Computed values

According to PBEsol, substitutional W on the Rh site at the Σ3 (112)[1-10] symmetric tilt grain boundary of CsCl-type RhAl (one impurity atom per 0.87 nm²) (remark: not checked against measurements) has a solute binding energy at the most stable site relative to a substitutional site in bulk RhAl, negative if bound of -0.52 eV.
According to RPBE, sulfur substituted for rhodium at the coincidence interface of RhAl(110) and oxygen-terminated alpha-quartz SiO$_{2}$(0001) (1 solute per 1.25 nm², 10:6 surface unit cell match, twist angle 0°, SiO$_{2}$ strain 0.9% and -1.1%) (remark: not checked against measurements; an idealized interface, with no sites tried inside the SiO2; the partner has distorted) has a solute binding energy at the most stable site relative to a substitutional site in bulk RhAl, negative if bound of -5.16 eV.